Calculated properties

Mg2AlSbN4 in Pmn21 by SevenNet-l3i5+D3(BJ) (machine-learned potential) → average volume per atom 13 Å^3/atom
WAu3 in Pmmn, -0.75% uniaxial strain along [010] by EAM (force field) → average volume per atom 17 Å^3/atom